{"formula": "orthorhombic Y2NiPdAs2", "sg": "#26", "xc": "r²SCAN", "remark": "doubtful: the cell and its end members may not have kept one structure", "energy of mixing ΔE_mix (reference states: YPdAs and YNiAs, both in space group Pnma) [meV/atom]": 16.34}